LaSe<sub>2</sub> (P2<sub>1</sub>/c) by r²SCAN + SOC (remark: The undoped crystal's own electrons and holes change the coefficient by 10 μV/K or more up to 10¹⁸ per cm³ at 600 K and up to 10¹⁹ at 900 K, and the second set's often at heavier doping and lower temperature too. Those values hang on the gap, and on giving electrons and holes the same relaxation time. r2SCAN usually makes a gap too narrow. HSE06 gives these bands a gap of 0.66 eV) -> intrinsic Seebeck coefficient at 300 K 290 μV/K, intrinsic Seebeck coefficient at 600 K 206 μV/K, intrinsic Seebeck coefficient at 900 K 167 μV/K
SrLaMnSbO<sub>6</sub> (Pc) by hybrid DFT (HSE06) -> ε<sub>∞</sub> 4.02, RI 2.01, n<sub>max</sub> − n<sub>min</sub> 0.018, optical reflectivity at photon energies below E<sub>g</sub> 0.112, electronic polarizability α<sub>e</sub> 15.9 Å³ per formula unit
Föppl-structure Li<sub>2</sub>O<sub>2</sub>, CB electrons by HSE06 + SOC -> Seebeck coefficient (1e+18 cm⁻³ doping, 300 K) -531 μV/K, Seebeck coefficient (1e+19 cm⁻³ doping, 300 K) -334 μV/K, Seebeck coefficient (1e+20 cm⁻³ doping, 300 K) -153 μV/K, Seebeck coefficient (1e+21 cm⁻³ doping, 300 K) -43 μV/K
Ca<sub>2</sub>BN<sub>2</sub>H (Pnma) by DFT (r2SCAN) -> r.m.s. amplitude of vibration of calcium parallel to the a axis at 298 K 0.090 Å, rms displacement of Ca along the b axis at 298 K 0.090 Å, rms displacement of Ca along c at 298 K 0.099 Å, r.m.s. amplitude of vibration of boron parallel to the a axis at 298 K 0.089 Å, rms displacement of B along the b axis at 298 K 0.087 Å, rms displacement of B along c at 298 K 0.088 Å
LiSr3IrO6 (C2/c) by DFT (r2SCAN) -> r.m.s. amplitude of vibration of lithium parallel to the a axis at 298 K 0.132 Å, rms displacement of Li along the b axis at 298 K 0.145 Å, rms displacement of Li along c at 298 K 0.151 Å, r.m.s. amplitude of vibration of strontium parallel to the a axis at 298 K 0.078 Å, rms displacement of Sr along the b axis at 298 K 0.077 Å, rms displacement of Sr along c at 298 K 0.076 Å
Cu2In2SeS3 (C2) by r²SCAN + SOC (remark: The undoped crystal's own electrons and holes change the coefficient by 10 μV/K or more up to 10¹⁹ per cm³ at 600 K and up to 10²⁰ at 900 K, and the second set's often at heavier doping and lower temperature too. Those values, of which some even have their sign reversed, hang on the gap, and on giving electrons and holes the same relaxation time. r2SCAN usually makes a gap too narrow. HSE06 gives these bands a gap of 1.09 eV) -> undoped electrical conductivity over relaxation time along the best-conducting direction at 300 K 0.0069 ×10¹⁸ per Ω m s, undoped electrical conductivity over relaxation time along the best-conducting direction at 600 K 0.30 ×10¹⁸ per Ω m s, undoped electrical conductivity over relaxation time along the best-conducting direction at 900 K 1.2 ×10¹⁸ per Ω m s, undoped σ/τ along the second-best conducting axis at 300 K 0.0068 ×10¹⁸ per Ω m s, undoped σ/τ along the second-best conducting axis at 600 K 0.30 ×10¹⁸ per Ω m s, undoped σ/τ along the second-best conducting axis at 900 K 1.2 ×10¹⁸ per Ω m s
h-ScRuSi by DFT (r2SCAN) -> per-axis rms displacement of Sc atoms from equilibrium at 298 K 0.067 Å, per-axis rms displacement of Ru atoms from equilibrium at 298 K 0.056 Å, per-axis rms displacement of Si atoms from equilibrium at 298 K 0.069 Å
AgCrP<sub>2</sub>Se<sub>6</sub> (C2) by r²SCAN+rVV10 and PBEsol+U (remark: signs depend on the cell's orientation) -> piezoelectric stress constant (e<sub>14</sub>) 0.01 C/m², piezoelectric stress constant (e<sub>16</sub>) 0.05 C/m², piezoelectric stress constant (e<sub>21</sub>) 0.06 C/m², piezoelectric stress constant (e<sub>22</sub>) -0.05 C/m², piezoelectric stress constant (e<sub>23</sub>) -0.02 C/m², piezoelectric stress constant (e<sub>25</sub>) -0.01 C/m²
MgPTe<sub>3</sub> (C2/m) by HSE06 + SOC -> undoped Seebeck coefficient at 900 K in the density-of-states scattering model -525 μV/K
B2 LuHg by DFT (r2SCAN) -> temperature coefficient of resistivity at 300 K 0.34 % per K, volume resistivity at 77 K 4.6 μΩ·cm, 8 nm wire resistivity at 300 K along the best of three axes 28 μΩ·cm, current-weighted electron mean free path at 300 K 6.3 nm, Drude relaxation time at 300 K 7.9 fs, carrier thermal conductivity at 300 K according to the Wiedemann–Franz law 36 W m⁻¹ K⁻¹
CuMgP<sub>2</sub>O<sub>7</sub> (P-1) by DFT (r2SCAN) -> volume 10.7 Å^3/atom
Sr4SbAsO (I4mm), electrons by HSE06 + SOC -> Seebeck coefficient (1e+18 cm⁻³ doping, 300 K) -346 μV/K, Seebeck coefficient (1e+19 cm⁻³ doping, 300 K) -164 μV/K, Seebeck coefficient (1e+20 cm⁻³ doping, 300 K) -49 μV/K
Dy<sub>2</sub>NiAs<sub>2</sub> (P6<sub>3</sub>/mmc) by hybrid DFT (HSE06) -> intrinsic electrical conductivity in the a direction divided by the relaxation time at 300 K 100 ×10¹⁸ per Ω m s, intrinsic electrical conductivity in the a direction divided by the relaxation time at 600 K 110 ×10¹⁸ per Ω m s, intrinsic electrical conductivity in the a direction divided by the relaxation time at 900 K 120 ×10¹⁸ per Ω m s, intrinsic σ/τ along c at 300 K 48 ×10¹⁸ per Ω m s, intrinsic σ/τ along c at 600 K 46 ×10¹⁸ per Ω m s, intrinsic σ/τ along c at 900 K 43 ×10¹⁸ per Ω m s
LaY<sub>2</sub>N<sub>3</sub> (C2/m), CB electrons by HSE06 + SOC -> maximum S²σ/τ at 300 K 9.4 ×10¹⁰ W/(m K² s), maximum S²σ/τ at 600 K 26 ×10¹⁰ W/(m K² s), maximum S²σ/τ at 900 K 45 ×10¹⁰ W/(m K² s)
Ba<sub>2</sub>ZnPN (P2<sub>1</sub>/m) by r²SCAN+rVV10 -> per-axis rms displacement of Ba atoms from equilibrium at 0 K 0.040 Å, per-axis rms displacement of Zn atoms from equilibrium at 0 K 0.045 Å, per-axis rms displacement of P atoms from equilibrium at 0 K 0.056 Å, per-axis rms displacement of N atoms from equilibrium at 0 K 0.067 Å
Cu<sub>6</sub>TaVSe<sub>8</sub> (P-4m2) by DFT (r2SCAN) -> ε<sub>∞</sub> 7.15, ionic dielectric constant ε<sub>ion</sub> 0.33, RI 2.67, n<sub>max</sub> − n<sub>min</sub> 0.002, optical reflectivity at photon energies below E<sub>g</sub> 0.208, electronic polarizability α<sub>e</sub> 57.0 Å³ per formula unit